Calculations on Sn_In in rhombohedral InGaAl3As5 [R3m] (1/4 substitution) with PET-OMat-S (machine-learned potential) yield a ΔE_sub of 0.44 eV.